DFT results

ZrRh2Cu (Fm-3m), neutral Zr-on-Cu antisite, 32-atom cell, from the pure elements | WC (remark: doubtful: it includes the strain energy of another functional's geometry) | ΔE_f -2.1 eV
Sr3Au4Cu2 (C2/m) | r2SCAN+D3(BJ)-ATM+SOC | volume 24 A^3/atom
Sc3RuAg2 (P4/mmm), (110) surface, 4.6 Å film | DFT-r2SCAN | calculated bandgap energy 0.0 eV
Cs2SrZn2Se4(010) surface (C2/m), 8.4 Å thick | DFT-r2SCAN | E_vac − E_CBM 2.3 eV
Y2AgAl8 (P4/mmm), neutral Y monovacancy, 33-atom supercell, referenced to the pure elements | DFT-r2SCAN | ΔE_f 2.4 eV
Sc2PBi (R-3m) | DFT-r2SCAN | density of states N(E) averaged over approximately E_F ± 0.4 eV 0.330 states/eV per atom
HfVO4 (Pmmm) | DFT-PBEsol | magnetization M 0.2 μB per atom
cubic perovskite BaMoO3, Cd on the Mo site, site fraction 1/8 | DFT-PBEsol | density of states N(E) averaged over approximately E_F ± 0.4 eV 0.351 states/eV per atom
GdCuO2 (R-3m) | DFT-PBEsol | magnetization M 1.8 μB per atom
Ge10SnSi3C2 (Cm) | PET-MAD-S 1.6 (machine-learned potential) | G_H 52.25 GPa | Hill-averaged Young's modulus 130.2 GPa | ω_max(Γ) of the simulation cell 599.7 cm⁻¹ | mixing energy relative to Ge5Si2C and Ge5Sn2C in the Cmm2 structure 16.96 meV/atom | Voigt-Reuss-Hill Poisson ratio ν_VRH 0.245 | empirical Vickers hardness estimate 7.890 GPa
RhNi3(111) surface (Pm-3m), 8.2 Å thick | DFT (LDA) | vacuum work function 5.5 eV
Ta3Mo2(110) surface (I4/mmm), 9.1 Å thick | DFT-HSE06 | vacuum work function 4.8 eV
Ba2BiNbO6 (C2/m), Sn on the Bi site, site fraction 1/4 | DFT-PBEsol | substitution energy E_sub 0.0 eV
Ca6Sn2O (Fm-3m), Mn substituting for Sn, 1 in 8 | DFT-HSE06 (remark: doubtful: the k-mesh, or the interpolation on it, may be too coarse) | calculated max. energy gap near E_F 0.321 eV | calculated ε(lowest unoccupied) − ε(highest occupied) 0.321 eV | total spin magnetic moment of the cell 1 Bohr magnetons | maximum site-projected spin moment 4.199 Bohr magnetons
Sc4TiIn5 (P4/mmm) | HISS | density of states N(E) averaged over approximately E_F ± 0.2 eV 0.375 states/eV per atom | spin polarization P close to the Fermi level 36.89 % | maximum site-projected spin moment 1.346 Bohr magnetons
Ta4VN5 (P-6m2) | DFT-PBEsol | density of states N(E) averaged over approximately E_F ± 0.4 eV 0.109 states/eV per atom